Computed values

PBE+D3(BJ) run on cinnabar-type HgSe (space group P3221), +1.5% biaxial strain in the (0001) plane finished: energy relative to the unstrained cell = 1.331 meV/atom, mean in-plane stress, positive in tension = 0.536 GPa